Calculations on Zn16TiGe7Si8As32 (space group #81) with r2SCANh yield a net magnetic moment μ of 0.00 Bohr magnetons per atom.

With r²SCAN, we obtain for Mo8Na3N12 (space group #12) a net magnetic moment μ of 0.00 Bohr magnetons per atom.

With r²SCAN, we obtain for Na2BiNbO6 (space group P21/c) a net magnetic moment μ of 0.00 Bohr magnetons per atom.

With r2SCAN+rVV10, we obtain for Al3AuAs2Te2 (space group #115) a net magnetic moment μ of 0.00 Bohr magnetons per atom.

With r2SCAN+rVV10, we obtain for W2RbO6F (space group #5) a net magnetic moment μ of 0.00 Bohr magnetons per atom.

With LDA, we obtain for Cu5Y3 (space group #63) a net magnetic moment μ of 0.00 Bohr magnetons per atom.

Calculations on Ir2CuO6 (space group #150) with r²SCAN yield a net magnetic moment μ of 0.26 Bohr magnetons per atom.

Calculations on Ba2GaNbO6 (space group P63/mmc) with r²SCAN yield a net magnetic moment μ of 0.00 Bohr magnetons per atom.

Calculations on SnPtCoMn (space group #131) with r²SCAN yield a net magnetic moment μ of 1.37 Bohr magnetons per atom.

Calculations on PtGeS (space group P213) with r2SCAN+rVV10 yield a net magnetic moment μ of 0.00 Bohr magnetons per atom.

With r²SCAN, we obtain for Na2Pb2(SO4)3 (space group I213) a net magnetic moment μ of 0.00 Bohr magnetons per atom.

Calculations on Cu4Ni20W4CsTe4 (space group #123) with r2SCAN+rVV10 yield a net magnetic moment μ of 0.00 Bohr magnetons per atom.